Simulation summary

| Crystal | Space group | System | Functional | Result |
|---|---|---|---|---|
| ZrCr2Al4 | I4/mmm | (101) surface, 3.9 Å film | DFT-HSE06 | density of states within about 0.2 eV of the Fermi energy 0.430 states/eV per atom |
| Pd2Se3 | Cmcm | sheet, 1 layer | rVV10 | calculated minimum direct band gap 0.656 eV |